Calculated properties

| Crystal | Case | Method | Remark | Activation barrier [eV] | Reverse barrier (from the adsorbed products) [eV] |
|---|---|---|---|---|---|
| H-terminated Si(110) | reaction H* + H* → H2(g) (recombinative desorption) at two top atoms that face each other across a trough (Si-H and Ge-H), surface supercell of 1.25 nm² | HSE06-D3(BJ)//r2SCAN+rVV10 | r2SCAN+rVV10 missed its lab check on barriers | 2.10 | 0.09 |